Calculated properties

| formula | symmetry | method | net spin moment [μB/atom] |
|---|---|---|---|
| orthorhombic ZnHf2O5 | Cmcm, No. 63 | r²SCAN | 0.0 |
| monoclinic Ag3AlGe2 | P2_1/m, No. 11 | r²SCAN | 0.0 |
| monoclinic CuInXeBr4 | P2/c, No. 13 | r²SCAN+rVV10 | 0.0 |
| monoclinic KSr2RuNb2O9 | P2/m, No. 10 | PBEsol | 0.0 |